Simulation summary

At the PBEsol + Landauer transport level, H at the Σ5 (310)[001] symmetric tilt grain boundary in fcc Cu (interstitial, 4.95 solute atoms per nm²) (remark: the same calculation in r2SCAN missed its lab check on pure metals' clean boundaries; may not be converged) shows a RA_doped − RA_clean of 0.102 fΩ m², an AR of 0.253 fΩ m², a 1 − T̄ (T̄ = mean electron transmission probability) of 22.5 % and a ballistic Landauer conductance per unit area of 0.8896 ×10¹⁵ S/m². According to LAK + Landauer transport, Ru at the Σ3 (112)[1-10] symmetric tilt grain boundary (coherent twin) in bcc Mo (substituting for Mo, 1.37 solute atoms per nm²) (remark: the same calculation in r2SCAN missed its lab check on pure metals' clean boundaries; may not be converged) has a RA_doped − RA_clean of 0.003 fΩ m², an AR of 0.679 fΩ m², a 1 − T̄ (T̄ = mean electron transmission probability) of 43.9 % and a ballistic Landauer conductance per unit area of 0.6467 ×10¹⁵ S/m². At the PBEsol + Landauer transport level, N solute at the (11-23)[1-100] STGB in hcp Ru (interstitial, 3.63 solute atoms/nm²) (remark: the same calculation in r2SCAN missed its lab check on pure metals' clean boundaries; may not be converged) shows a RA_doped − RA_clean of -0.015 fΩ m², an AR of 0.633 fΩ m², a 1 − T̄ (T̄ = mean electron transmission probability) of 52.3 % and a ballistic Landauer conductance per unit area of 0.8263 ×10¹⁵ S/m². According to PBEsol + Landauer transport, an asymmetric Σ75 (3 -4 0)/(2 -11 10) coincidence site lattice boundary of 52.2° misorientation in CsCl-type NiAl with Ni substituted for Al (1.63 antisites per square nanometer, most stable of the structures examined) (remark: the same calculation in r2SCAN missed its lab check on pure metals' clean boundaries; includes any change in the boundary's own structure; may depend on the cell's size; may not be converged) has a RA_doped − RA_clean of 0.023 fΩ m². At the r2SCAN + Landauer transport level, interstitial N at the Σ7 (321)[-111] symmetric tilt grain boundary in CsCl-type RuAl (3.0 solutes per nm² of boundary) (remark: this method missed its lab check on pure metals' clean boundaries; may not be converged) shows a RA_doped − RA_clean of 0.16 fΩ m², an AR of 1.28 fΩ m², a 1 − T̄ (T̄ = mean electron transmission probability) of 63.6 % and a ballistic Landauer conductance per unit area of 0.4979 ×10¹⁵ S/m².